Simulation summary

When Cr_Si in Fe3Si (No. 225) (substituted fraction x = 1/8) is calculated with r²SCAN+rVV10 (remark: doubtful: it includes the strain energy of another functional's geometry), the substitution energy is 1.40 eV.
When the (110) surface plane of TaRuO4 (No. 109) (9.6 Å thick) is calculated with LDA, the calculated band-gap energy is 0.00 eV.
We ran GGA-PBEsol on Pt8PdAl2 (No. 12) and found that its Debye temperature from elastic constants is 283.8 K.
We ran HSE on a slab model of the (010) surface of MgSiPAs (~8 Å slab cut parallel to {110} of the tetragonal parent structure, with Sb occupying the outermost As sites) and found that its calculated band-gap energy is 1.41 eV.
We ran r²SCAN-L on B2 ScAu and found that its near-Fermi-level density of states (DOS, window half-width ≈ 0.4 eV) is 0.818 states/eV per atom.
When neutral As_P (site 2 of 2) in GaAl6P4As3 (No. 44) (periodic cell with 28 atoms) is calculated with revTPSS, the calculated max. energy gap near EF is 1.140 eV and the calculated energy gap between occupied and unoccupied states is 1.140 eV.
When neutral O_i in Au5Ag (No. 38) (periodic cell with 36 atoms) is calculated with HSE12, the near-Fermi-level density of states (DOS, window half-width ≈ 0.4 eV) is 0.235 states/eV per atom.
When neutral As_Ga (next to 1 P and 3 Sb) in Ga3PAsSb (No. 31) (periodic cell with 24 atoms) is calculated with r²SCAN, the calculated energy gap between occupied and unoccupied states is 0.000 eV.
We ran LAK on Au_Ag in AgSnBi (No. 216) (25% Au doping) (remark: doubtful) and found that its near-Fermi-level density of states (DOS, window half-width ≈ 0.4 eV) is 0.349 states/eV per atom.
When the (010) surface of SbAlTe3 (P21/m) (4.0 Å film) is calculated with r²SCAN, the average nearest-neighbor distance is 2.642 angstrom, the slab thickness between the outermost nuclei is 3.057 angstrom and the closest atom–atom distance is 2.539 angstrom.
We ran r²SCAN on Ni_Co in L21 HfCo2Sn (substituted fraction x = 1/16) (remark: doubtful) and found that its total spin magnetic moment of the cell is 17 Bohr magnetons.
When a (100) film of Co3Si (about 8 Å thick, with Fe for the outermost Co) is calculated with GGA-PBEsol (remark: doubtful: the cells may differ in a second way, such as a distortion that only some of them made, so their differences needn't come from the stated change), the maximum spin magnetic moment on a single atom is 2.473 Bohr magnetons.
When Zr substituting for Hf in Hf2VRh5 (Pbam) (1 in 8) is calculated with TASK, the near-Fermi-level density of states (DOS, window half-width ≈ 0.4 eV) is 0.605 states/eV per atom.
When Y2MnSe2S2 (No. 74) is calculated with PET-OMat-S (machine-learned potential), the heat of formation is -1.57 eV atom⁻¹.
We ran HSE12s on the (100) surface plane of ordered MgSe0.8Te0.2 (No. 119) (8.6 Å thick) and found that its calculated smallest valence-to-conduction band gap at the same k-point is 2.923 eV.
When Se substituting for S (site 1 of 3) in Cu3PS4 (Pmn21) (1 in 16) is calculated with SevenNet-l3i5+D3(BJ) (machine-learned potential), the substitution energy is 0.58 eV.
When neutral Ta_Ti (site 3 of 3) in Ti3Ta4SiC4 (No. 156) (48-atom cell, μi = μi(pure element)) is calculated with GGA-PBEsol, the E_form is 0.58 eV.
We ran r²SCAN on Zn2SnSiN4 (Pmn21) and found that its volume is 11.8 Å³ per atom.
We ran r²SCAN on neutral V_Se (site 2 of 8) in TaTi2SnSe8 (No. 156) (36-atom cell, μi = μi(pure element)) (remark: doubtful: it includes the strain energy of another functional's geometry) and found that its E_form is 1.16 eV.
We ran r²SCAN on a neutral As vacancy (site 2 of 3) in Ta5NbAs3P3 (P3m1) (36-atom cell, from the pure elements) and found that its E_form is 4.01 eV.
When In substituting for Si (site 1 of 6) in Si3C2Ge (P1) (1 in 12) is calculated with GGA-PBEsol, the near-Fermi-level density of states (DOS, window half-width ≈ 0.4 eV) is 0.116 states/eV per atom.
When neutral V_Cr in CrCuAl2 (No. 123) (32-atom cell, μi = μi(pure element)) is calculated with HSE (remark: doubtful: it includes the strain energy of another functional's geometry), the E_form is 0.30 eV.
We ran BEEF-vdW on the (001) surface plane of UPt (No. 63) (4.0 Å thick) and found that its work function φ is 3.92 eV.
When the (11-20) surface of KLuO2 (R-3m) (5.0 Å film) is calculated with r²SCAN+D3(BJ)-ATM, the ionisation energy is 3.50 eV.